Calculated properties

FeNi$_{3}$Pt$_{2}$ [Fmmm] / r²SCAN / volume per atom 12.6 Å³ per atom
Sr$_{4}$Zn$_{6}$F$_{19}$ [I23] / r²SCAN / volume per atom 13.0 Å³ per atom
HfTiSi2 [Pmn21] / r²SCAN / volume per atom 15.8 Å³ per atom
La$_{3}$Sc$_{2}$Sn$_{3}$ [P6$_{3}$/mcm] / r²SCAN / volume per atom 29.9 Å³ per atom
YMgAlS$_{4}$ [Imma] / r²SCAN / volume per atom 21.5 Å³ per atom
SrAuGa$_{2}$Sn [Imm2] / r²SCAN / volume per atom 23.2 Å³ per atom
MgFeAl$_{9}$ [P6$_{3}$/mmc] / r²SCAN / volume per atom 17.2 Å³ per atom
Ag$_{2}$CdPdF$_{6}$ [C2/m] / r²SCAN / volume per atom 14.4 Å³ per atom